Simulation summary

optB88-vdW predicts that monoclinic In8Si3GeO4 (space group C2) (remark: doubtful: it includes the strain energy of another functional's geometry) has an E_f of -0.47 eV/atom.
r²SCAN gives a cadmium-for-aluminum substitution in tetragonal PtAuAl4 (space group P4/mmm) (1/16 substitution) a DOS near EF (about ±0.4 eV) of 0.345 states/eV per atom.
r²SCAN gives InGa5PAs5 (space group Cm) an E_f of -0.44 eV/atom.
GGA-PBEsol gives a palladium-for-iridium substitution in cubic CsBaIrH6 (space group F-43m) (1/8 substitution) a theoretical widest band gap in the vicinity of the Fermi level of 2.306 eV and a theoretical highest occupied to lowest unoccupied eigenvalue gap of 0.000 eV.
HSE predicts that triclinic La3Y6In9BiTe17 (space group P1) has a theoretical widest band gap in the vicinity of the Fermi level of 0.270 eV and a theoretical highest occupied to lowest unoccupied eigenvalue gap of 0.000 eV.
SevenNet-l3i5 (machine-learned potential) gives ScHfTi2Sb2 (space group I4mm) a volume of 20.7 Å³/atom.
r²SCAN gives rhombohedral perovskite praseodymium aluminate a largest local magnetic moment (spin contribution) of 1.845 Bohr magnetons.
PET-OMat-S (machine-learned potential) predicts that tetragonal Ti4CoZn3 (space group P4/mmm) has a min. optical phonon freq. at Γ (imag. as negative) of 70.69 cm^-1.